Compound  Symmetry  Theory  Result
(0001) YInSe2 surface  R-3m  r2SCAN+rVV10  ionization potential 4.47 eV
W9Ru2PtC8  P-6m2  r2SCAN meta-GGA  formation energy -0.11 eV per atom